According to ωB97X-D3(BJ), the transition state of the gas-phase reaction Si(CH3)3(N(CH3)2) + Si(OH)(NH2)3 → Si(CH3)3(OSi(NH2)3) + HN(CH3)2 (singlet path; second reactant: a molecular model of a silanol on nitride; surface modeled: silicon nitride) has a magnitude of the imaginary frequency of 165 cm-1 and a total Hirshfeld charge on the first reactant's atoms of 0.30 e. According to ωB97X-D3(BJ), the transition state of the gas-phase oxidative addition Ru(PhEt) + H2 → RuH2(PhEt) (triplet path, step 2 of 2; PhEt: ethylbenzene) has a magnitude of the imaginary frequency of 633 cm-1, a total Hirshfeld charge on the first reactant's atoms of 0.17 e and a net spin population on the first reactant's atoms of 1.90. According to ωB97X-D3(BJ), the transition state in the vapor-phase reaction of Si(CH3)3(OCH3) and Si(OH)(OSiH3)3 (product Si(CH3)3(OSi(OSiH3)3), byproduct CH3OH) (singlet path; second reactant: a molecular model of a lone silanol; surface modeled: silica) has a magnitude of the imaginary frequency of 224 cm-1 and a total Hirshfeld charge on the first reactant's atoms of 0.21 e. According to ωB97X-D3(BJ), the transition state of the gas-phase protolysis Ru(C2H5)Cp(CO)2 + HCOOH → Ru(HCOO)Cp(CO)2 + C2H6 (step 1 of 2 along the singlet reaction coordinate) has a magnitude of the imaginary frequency of 919 cm-1, a Ru-H distance (additional bond between the two reactants) of 1.95 Å, a Ru-H Mayer bond order (additional bond between the two reactants) of 0.17 and a total Hirshfeld charge on the first reactant's atoms of 0.47 e. At the ωB97X-D3(BJ) level, the transition state of the gas-phase protolysis RhCp(CO)2 + HCOOH → Rh(HCOO)(CO)2 + CpH (singlet pathway) shows a magnitude of the imaginary frequency of 1511 cm-1 and a total Hirshfeld charge on the first reactant's atoms of 0.10 e. At the ωB97X-D3(BJ) level, the transition state for the gas-phase protolysis reaction TaI5 + CH3OH → Ta(CH3O)I4 + HI (singlet pathway) shows a magnitude of the imaginary frequency of 896 cm-1 and a total Hirshfeld charge on the first reactant's atoms of -0.03 e. According to ωB97X-D3(BJ), the transition state of the gas-phase protolysis NiCp2 + HI → NiCpI + CpH (along the triplet reaction coordinate) has a magnitude of the imaginary frequency of 74 cm-1, a total Hirshfeld charge on the first reactant's atoms of 0.00 e and a net spin population on the first reactant's atoms of 1.97. According to ωB97X-D3(BJ), the saddle point for gas-phase formation of Rh(SiClF2)(CO)2 from RhCl(CO)2 and SiF2 by insertion (step 2 of 2 along the singlet reaction coordinate) has a magnitude of the imaginary frequency of 109 cm-1, a C-Si distance (additional bond between the two reactants) of 2.71 Å, a C-Si Mayer bond order (additional bond between the two reactants) of 0.17 and a total Hirshfeld charge on the first reactant's atoms of 0.01 e. At the ωB97X-D3(BJ) level, the transition state of the gas-phase protolysis Ru(EtCp)(dmpd) + N2H4 → Ru(NH2NH)(EtCp) + Hdmpd (singlet path; Hdmpd: 2,4-dimethyl-1,3-pentadiene, dmpd: 2,4-dimethylpentadienyl) shows a magnitude of the imaginary frequency of 1087 cm-1 and a total Hirshfeld charge on the first reactant's atoms of 0.07 e. According to ωB97X-D3(BJ), the transition state of the gas-phase ligand exchange Ir(acac)(CO)2 + SiCl4 → IrCl(CO)2 + SiCl3OC(CH3)(CHC(CH3)(O)) (singlet path, step 2 of 2; acac: acetylacetonate) has a magnitude of the imaginary frequency of 72 cm-1, a Ir-Cl distance (additional bond between the two reactants) of 2.75 Å, a Ir-Cl Mayer bond order (additional bond between the two reactants) of 0.24 and a total Hirshfeld charge on the first reactant's atoms of 0.30 e. At the ωB97X-D3(BJ) level, the [Si(CH3)3(OCH3)···cyclo-(CH2SiH2CH2SiH2)]‡ transition state on the gas-phase pathway to Si(CH3)3(CH2SiH2CH2SiH2OCH3) (singlet path; second reactant: a molecular model of a carbosilane ring of two Si; surface modeled: a low-k organosilicate) shows a magnitude of the imaginary frequency of 235 cm-1 and a total Hirshfeld charge on the first reactant's atoms of 0.19 e. According to ωB97X-D3(BJ), the transition state of the gas-phase ligand exchange RuCp2 + AlH3 → RuHCp + AlH2Cp (step 1 of 2 along the singlet reaction coordinate) has a magnitude of the imaginary frequency of 392 cm-1, a Ru-Al distance (additional bond between the two reactants) of 2.91 Å, a Ru-Al Mayer bond order (additional bond between the two reactants) of 0.23 and a total Hirshfeld charge on the first reactant's atoms of 0.27 e.